First-principles data

Sc6YGaO12 (R-3, No. 148) | DFT (r2SCAN) | formation energy -3.61 eV per atom